α-cristobalite SiO2(101) with 4.9 single silanols per nm², band of the antisymmetric C-H stretch of CH3 bonded to N (the lower in wavenumber of 2 such; 5 modes per cell) at the reacting site after the step O-SiMe3* + ZrCp(NMe2)3 → O-Zr(C5H5)(NMe2)2* + SiMe3(NMe2) (earlier: SiMe3(NMe2) binds at O-H and loses NMe2 as HNMe2), 1.6 nm² cell; r2SCAN+rVV10 (remark: such values missed their lab check in r2SCAN+rVV10; the product may have lower forms); ν̃_harm of the band's lowest-wavenumber component: 2990 cm^-1; upper end of the band's harmonic frequency range: 3024 cm^-1